Simulation summary

Within ωB97X-D3(BJ), the ligand redistribution TiCl4(g) + Al(CH3)3(g) → Ti(CH3)Cl3(g) + Al(CH3)2Cl(g) is found to have a R_Ti–Cl (reacting bond in reactant 1) of 2.16 Å, a Ti–Cl Mayer bond order in the first reactant (reacting bond) of 1.20, a q(Ti) (Hirshfeld, reactant 1) of 0.42 e, a R_Al–C (reacting bond in reactant 2) of 1.96 Å, a Mayer bond order of the reacting Al-C bond in the second reactant of 1.05 and a Hirshfeld charge on Al in the second reactant of 0.59 e.

Within r²SCAN ΔSCF on r²SCAN+rVV10 geometries, a Mo atom (in Cl3H2MoN; bonded to N and 3 Cl, and to O of the surface) of the adsorbed product of the step O-MoCl4* + NH3 → O-MoCl3(NH2)* + HCl (earlier: MoCl5 binds at O-H and loses Cl as HCl) on silanol-terminated SiO2 (α-cristobalite, (101) face) with 4.9 single ≡Si–OH sites per nm² (coverage 0.61 per nm²) (remark: its lab check passed, but had no case like this; its calibration, in a metal, may not carry over; the product may have lower forms; about the mean of a spin-split line; functionals disagree widely; less sure for a transition metal in a compound) is found to have a BE(Mo 3d5/2) relative to E_vac of the surface prior to adsorption (single-line experimental calibration) of 238.13 eV.

An ordered monolayer of the carboxylic acid C13H10O2 (R-COOH → RCOO* + H*, R = biphenyl-4-yl, H* on a surface anion) on bare (101)-oriented anatase TiO2 substrate (3.45 molecules per nm², 2 per cell) was studied in r²SCAN+rVV10 on rev-vdW-DF2 geometries (remark: not checked against measurements; protons moved, so the layer isn't quite the equation's product), where its monolayer formation energy per molecule from the uncoated substrate and the vapor (negative values favorable) equals -2.01 eV.

Within PBEsol + dilute-defect thermodynamics, AlCu3 (#59) (0.2 at.% excess Cu, with the a axis shorter than b) (remark: the same calculation in r2SCAN missed its lab check on diffusion in compounds) is found to have an apparent activation energy of b-axis diffusion at 300 °C, Al vacancy mechanism, formation plus migration of 2.29 eV, an apparent activation energy of b-axis diffusion at 300 °C, Cu vacancy mechanism, formation plus migration of 1.97 eV, a Q_eff ∥ b (300 °C, Cu antisite-vacancy pair, formation + migration) of 2.08 eV and an apparent activation energy for b-axis diffusion at 300 °C, Cu interstitial mechanism, formation plus migration of 3.18 eV.

the Al(CH3)I* → Al(CH3)* + I* step on the Al-terminated γ-TiAl(110) slab was studied in r²SCAN+rVV10//rev-vdW-DF2 (remark: this method puts whole depositions too far uphill; the slab's lower magnetic state isn't used), where its reaction energy at infinite separation of the adsorbed species equals 0.00 eV.

Within ωB97X-D3(BJ), the gas-phase abstraction Ru(C6H6)(chd) + NH2 → Ru(cyclo[CH2CHCHCHCHCH])(C6H6) + NH3 (chd: 1,3-cyclohexadiene) is found to have a R_C–H (reacting bond in reactant 1) of 1.10 Å, a C–H Mayer bond order in the first reactant (reacting bond) of 0.94, a q(Ru) (Hirshfeld, reactant 1) of 0.32 e and a Hirshfeld partial charge on C at the reaction center of the first reactant of -0.08 e.

CH_ads on molybdenum (111) was studied in rev-vdW-DF2 (remark: this method missed its lab check), where its ΔE_form (ref. CH4(g) and H2(g)) equals 0.56 eV.

Within r²SCAN+rVV10, NH3 adsorbed on Si(111), with one H on each top Si atom (coverage 0.87 per nm², intact) (remark: not checked against measurements) is found to have a binding energy to the surface (negative if bound) of -0.13 eV.

a free-standing (101) film of 6 cation layers cut from polar orthorhombic (Pmn21) HfO2 (indexed on a 3.4 × 5.1 × 3.8 Å cell, with 1 × (F⁻ added on the positive face and O replaced by F on the negative face) per 26 Å² cell) was studied in r²SCAN on r²SCAN+rVV10 geometries (remark: not checked against measurements; it may have no barrier to the lower form; only metastable), where its E_vac(P+ face) − E_vac(P− face) equals 0.00 eV.

Within PBEsol on r²SCAN geometries, the model's only W atom bonded to seven W, one Hf and one O in the electrode in a stack of orthorhombic Hf0.5Zr0.5O2 between W(001) electrodes (remark: atoms' shifts narrowly missed their lab check; one small model of the interface) is found to have a frozen-orbital (initial-state) W 4f binding-energy shift w.r.t. the average in the interior of the electrode of 0.27 eV.

SiClF on tetragonal WSi2(112) with Si termination was studied in RPBE//rev-vdW-DF2 (remark: the same calculation in rev-vdW-DF2 missed its lab check), where its formation energy relative to HF(g), SiH4(g), HCl(g) and H2(g) equals -1.92 eV.

Within B2GP-PLYP-D3(BJ)//ωB97X-D3(BJ), the gas-phase ion-pair formation e⁻ + 1-C4H8 → C2H5⁺ + C2H3⁻ + e⁻ (parent molecule: 1-butene) (remark: not checked against measurements) is found to have a thermochemical threshold Eth(0 K) of 11.66 eV.